hydroxylated hexagonal La<sub>2</sub>O<sub>3</sub>(0001) (10.0 OH/nm²), tetrakis(dimethylamido)hafnium adsorbed on a full inhibitor layer of butanethiol (bound by BuSH + OH* → C4H9S* + H2O; 5.8 per nm²), slab cell with a surface area of 1.20 nm² by rev-vdW-DF2//r²SCAN+rVV10 (remark: not checked against measurements; the slab has a lower form; the surface has many forms, and lower ones may exist) -> molecular adsorption energy (negative if bound) -0.54 eV
a-HfO<sub>2</sub> (6.7 OH/nm²), ZrCl4 adsorbed on a full inhibitor layer of (dimethylamino)trimethylsilane (bound by SiMe3(NMe2) + H* → SiC3H9* + C2H7N; 2.5 per nm²), slab cell with a surface area of 1.19 nm² by optB88-vdW//r²SCAN+rVV10 (remark: not checked against measurements; one patch of a glass that a learned potential made) -> molecular adsorption energy (negative if bound) -1.12 eV
bare Mo(110), reaction MoF6 → MoF5* + F* at a full inhibitor layer of butylphosphonic acid (bound by BuPO3H2 → PC4H10O3* + ½ H2; 5.9 per nm²), 1.54 nm² cell by optB88-vdW//r²SCAN+rVV10 (remark: not checked against measurements; a structure isn't fully relaxed; from a constrained structure, not a true saddle; its electronic state is in doubt; the inhibitors move aside, over an unknown barrier) -> transition-state energy (relative to the separated reactants) 4.94 eV, shift of the transition-state energy by the inhibitor (inhibited less uninhibited surface, each at its best site) 7.69 eV
bare Cu(111), reaction RuO4 → RuO3* + O* at a full inhibitor layer of octylphosphonic acid (bound by OctPO3H2 → PC8H18O3* + ½ H2; 5.4 per nm²), 1.48 nm² cell by optB88-vdW//r²SCAN+rVV10 (remark: not checked against measurements; the inhibitors move aside, over an unknown barrier) -> reaction energy (from the separated reactants to the adsorbed products) 0.99 eV
clean c-TaN(100), distorted, reaction Ru(chd)(CO)3 → C9H7O3Ru* + H* (by C-H scission, on the surface's metal atoms; Ru(chd)(CO)3 = tricarbonyl(1,3-cyclohexadiene)ruthenium), 1.54 nm² supercell, gas pressure 10 Pa by transition-state theory on optB88-vdW//r²SCAN+rVV10 (remark: r2SCAN+rVV10 missed its lab check on sticking probabilities; a structure isn't fully relaxed; its electronic state is in doubt; other bonds change too; the ideal slab's distortion is peculiar to this cell) -> Arrhenius activation energy of the reaction from the adsorbed state (250 °C) 1.07 eV, log10 of the rate constant of the reaction from the adsorbed state in s⁻¹ (250 °C) 2.9, log10 of the reverse rate constant in s⁻¹ (250 °C) 3.6, log10 of the reaction probability per collision (250 °C) 0.0
NH<sub>2</sub>/H-terminated Si(100)-(2×1) (one of each per dimer, all NH<sub>2</sub> on the same side of the dimer row), reaction [C4H9S]* + Hf(NMe2)4 → NMe2* + [C4H9S]Hf(NMe2)3 (Hf(NMe2)4 = tetrakis(dimethylamido)hafnium) at a full inhibitor layer of butanethiol (bound by BuSH + NH2* → C4H9S* + NH3; 3.4 per nm²), 1.18 nm² supercell, gas pressure 10 Pa by transition-state theory on rev-vdW-DF2//r²SCAN+rVV10 (remark: not checked against measurements; with estimated vibrations) -> log10 of the net rate per site in s⁻¹, ignoring competing reactions (150 °C) -26.2, log10 of the net rate per site in s⁻¹, ignoring competing reactions (250 °C) -22.3, log10 of the net rate per site in s⁻¹, ignoring competing reactions (350 °C) -19.5
a-SiO<sub>2</sub> (4.1 OH/nm²), MoO2Cl2 adsorbed on a full inhibitor layer of (dimethylamino)dimethyl(3,3,3-trifluoropropyl)silane (bound by SiMe2(C2H4CF3)(NMe2) + H* → SiC5H10F3* + C2H7N; 2.1 per nm²), less one molecule per cell,, slab cell with a surface area of 1.45 nm² by transition-state theory on HSE06-D3(BJ)//r²SCAN+rVV10 (remark: not checked against measurements; one patch of a glass that a learned potential made; the slab has a lower form; with estimated vibrations) -> Arrhenius activation energy of molecular desorption (400 °C) 0.87 eV, log10 of the rate constant of molecular desorption in s⁻¹ (250 °C) 10.4, log10 of the rate constant of molecular desorption in s⁻¹ (400 °C) 12.3
pristine (100) surface of TiN, reaction Rh(acac)3 → Rh(acac)2* + acac* (Rh(acac)3 = tris(acetylacetonato)rhodium), 1.78 nm² supercell, gas pressure 10 Pa by transition-state theory on rev-vdW-DF2//r²SCAN+rVV10 (remark: this method missed its lab check on sticking probabilities; a higher saddle may lie on the way; crowded by its periodic images; the adsorbed molecule has a nearly broken bond) -> Arrhenius activation energy of the reaction from the adsorbed state (250 °C) 0.61 eV, log10 of the rate constant of the reaction from the adsorbed state in s⁻¹ (250 °C) 5.8, log10 of the forward rate per site in s⁻¹, ignoring the reverse reaction (250 °C) 4.1
bare Ru(0001) surface, reaction Hf(NMe2)4 → C8H23HfN4* + H* (by C-H scission; Hf(NMe2)4 = tetrakis(dimethylamido)hafnium) at a full inhibitor layer of 1,3-diisopropylimidazol-2-ylidene (bound by IiPr → C9H15N2* + ½ H2; 1.9 per nm²), slab cell with a surface area of 1.57 nm² by r²SCAN+rVV10 -> reacting C-H distance at the transition state 1.95 Å, reacting H-Ru distance at the transition state 1.78 Å, reacting C-Ru distance at the transition state 3.69 Å
bare W(110), reaction [C6H5N]H* + Hf(NEtMe)4 → [C6H5N]Hf(NEtMe)3* + HNEtMe (Hf(NEtMe)4 = tetrakis(ethylmethylamido)hafnium) at a full inhibitor layer of aniline (bound by aniline → C6H6N* + ½ H2; 2.7 per nm²), 1.48 nm² cell, gas at 10 Pa by transition-state theory on optB88-vdW//r²SCAN+rVV10 (remark: not checked against measurements; with estimated vibrations) -> Arrhenius activation energy of the reaction from the adsorbed state (250 °C) 0.66 eV, log10 of the rate constant of the reaction from the adsorbed state in s⁻¹ (250 °C) 3.0, log10 of the reverse rate constant in s⁻¹ (250 °C) 11.4, log10 of the reaction probability per collision (250 °C) -6.6
amorphous Al<sub>2</sub>O<sub>3</sub> at 7.2 OH per nm² with surface O-MoOF<sub>3</sub>* formed via O-H* + MoOF<sub>4</sub> → O-MoOF<sub>3</sub>* + HF, reaction MoOF3* + H2 → MoHF3(OH)*, 1.11 nm² supercell, gas pressure 10 Pa by transition-state theory on ωB97M-V//r²SCAN+rVV10 (remark: not checked against measurements; a lower path may exist; one patch of a glass that a learned potential made; the slab has a lower form; with estimated vibrations) -> log10 of the rate constant of the reaction from the adsorbed state in s⁻¹ (250 °C) -11.0
a-Si<sub>3</sub>N<sub>4</sub> with 4.3 NH<sub>2</sub>/nm² and 4.3 NH/nm², reaction C8H18O3P* + H* → C8H18 + HO3P* at a full inhibitor layer of octylphosphonic acid (bound by OctPO3H2 + NH2* → PC8H18O3* + NH3; 4.3 per nm²), slab cell with a surface area of 1.16 nm² by transition-state theory on r²SCAN+rVV10 (remark: this method missed its lab check on layers' densities and losses; its edge-sharing tetrahedra may be unusually reactive; one patch of a glass that a learned potential made; other bonds change too; the slab has a lower form) -> log10 of the net rate per site in s⁻¹, ignoring competing reactions (150 °C) -19.3, log10 of the net rate per site in s⁻¹, ignoring competing reactions (250 °C) -13.0, log10 of the net rate per site in s⁻¹, ignoring competing reactions (350 °C) -8.7, log10 of the net rate per site in s⁻¹, ignoring competing reactions (450 °C) -5.6
Si<sub>0.5</sub>Ge<sub>0.5</sub>(100)-(2×1) with the dangling bond of each dimer atom saturated by one H, reaction Ge-H* + SiCl4 → Ge-SiCl3* + HCl, 1.22 nm² supercell, gas pressure 10 Pa by transition-state theory on r²SCAN+rVV10 (remark: this method missed its lab check on sticking probabilities; one random arrangement of the alloy; other bonds change too; with estimated vibrations) -> log10 of the net rate per site in s⁻¹, ignoring competing reactions (150 °C) -18.4, log10 of the net rate per site in s⁻¹, ignoring competing reactions (250 °C) -14.8, log10 of the net rate per site in s⁻¹, ignoring competing reactions (350 °C) -12.3, log10 of the net rate per site in s⁻¹, ignoring competing reactions (450 °C) -10.5
hydroxylated monoclinic ZrO<sub>2</sub> (-111) surface, 4.5 bridging OH/nm², with the reaction product of O-H* + MoO<sub>2</sub>Br<sub>2</sub> → O-MoO<sub>2</sub>Br* + HBr, reaction MoO2Br* + H2 → MoHOBr(OH)*, slab cell with a surface area of 1.33 nm² by optB88-vdW//r²SCAN+rVV10 (remark: not checked against measurements) -> activation barrier (from the adsorbed state) 1.81 eV, transition-state energy (relative to the separated reactants) 1.63 eV, reaction energy (from the separated reactants to the adsorbed products) 0.48 eV
MoO<sub>2</sub>Br<sub>2</sub>-reacted AlN(0001) (N-H* → N-MoO<sub>2</sub>Br*, HBr byproduct) with an initial termination of NH<sub>2</sub> on 3/4 and NH<sub>3</sub> on 1/4 of the top Al sites, reaction MoO2Br* + H2 → MoHO2* + HBr, 1.00 nm² supercell, gas pressure 10 Pa by transition-state theory on HSE06-D3(BJ)//r²SCAN+rVV10 (remark: not checked against measurements; an unconfirmed saddle; the polar slab has an unscreened field; the precursor's own reaction is doubtful; with estimated vibrations) -> Arrhenius activation energy of the reaction from the adsorbed state (250 °C) 1.43 eV, log10 of the rate constant of the reaction from the adsorbed state in s⁻¹ (250 °C) -2.2, log10 of the reaction probability per collision (250 °C) -14.8
a-InGaZnO<sub>4</sub> (6.9 OH/nm²), reaction Hf(OtBu)4 → Hf(OtBu)3* + OtBu* (with one of the surface's OH pulled off it and onto the Hf in the product's settled form; Hf(OtBu)4 = tetrakis(tert-butoxo)hafnium), 2.33 nm² supercell, gas pressure 10 Pa by transition-state theory on rev-vdW-DF2//r²SCAN+rVV10 (remark: this method missed its lab check on sticking probabilities; a lower path may exist; includes a rearrangement of the surface; one patch of a glass that a learned potential made; the adsorbed molecule has a nearly broken bond; the product can fall back, so it assumes a further step that takes 1 s; the slab has a lower form; with estimated vibrations) -> log10 of the net rate per site in s⁻¹, ignoring competing reactions (150 °C) -11.0, log10 of the net rate per site in s⁻¹, ignoring competing reactions (250 °C) -9.1, log10 of the net rate per site in s⁻¹, ignoring competing reactions (350 °C) -8.9, log10 of the net rate per site in s⁻¹, ignoring competing reactions (450 °C) -10.4
Mo native oxide, modeled as a-MoO<sub>3</sub> with 4.1 OH/nm², reaction RuCp2 → C10H9Ru* + H* (by C-H scission, and then H2O leaves to the gas, taking the surface's OH with it; RuCp2 = bis(cyclopentadienyl)ruthenium), 1.46 nm² supercell, gas pressure 10 Pa by transition-state theory on optB88-vdW//r²SCAN+rVV10 (remark: not checked against measurements; a structure isn't fully relaxed; one patch of a glass that a learned potential made; the path was followed in a higher electronic state; with estimated vibrations) -> Arrhenius activation energy of desorption of the gaseous product (250 °C) 1.60 eV, log10 of the rate constant of desorption of the gaseous product in s⁻¹ (250 °C) 1.8
amorphous WO<sub>3</sub>, OH coverage 4.1 nm⁻² (native WOx model), reaction Mo(PhEt)2 → C16H19Mo* + H* (by C-H scission; Mo(PhEt)2 = bis(ethylbenzene)molybdenum), slab cell with a surface area of 1.46 nm² by rev-vdW-DF2//r²SCAN+rVV10 (remark: r2SCAN+rVV10 missed its lab check on barriers; a lower path may exist; an electron probably moves on adsorption; one patch of a glass that a learned potential made; the adsorbed molecule is an ion) -> activation barrier (from the adsorbed state) 3.30 eV
clean C54-TiSi<sub>2</sub>(001), reaction C6H6N* + H2O → aniline + OH* at a full inhibitor layer of aniline (bound by aniline → C6H6N* + H*; 4.5 per nm²), slab cell with a surface area of 1.57 nm² by r²SCAN+rVV10 (remark: this method missed its lab check on layers' densities and losses; the slab has a lower form) -> reaction energy (from the separated reactants to the adsorbed products) -0.85 eV, reaction energy (from the separated reactants to the separated products) 0.77 eV, desorption energy of the gaseous product 1.63 eV
wurtzite CoO(0001) with 5.7 bridging OH per nm² (a model of native cobalt oxide), reaction O-H* + Ru(tmm)(CO)3 → O-Ru(CO)3(tmm·H)* (Ru(tmm)(CO)3 = tricarbonyl(trimethylenemethane)ruthenium) at a full inhibitor layer of aniline (bound by aniline + OH* → C6H6N* + H2O; 3.6 per nm²), less one molecule per cell,, 1.40 nm² supercell, gas pressure 10 Pa by transition-state theory on r²SCAN+rVV10 (remark: not checked against measurements; a higher saddle may lie on the way; an unconfirmed saddle; with estimated vibrations) -> log10 of the prefactor of the reaction from the adsorbed state in s⁻¹ (250 °C) 12.9, log10 of the rate constant of the reaction from the adsorbed state in s⁻¹ (250 °C) 3.0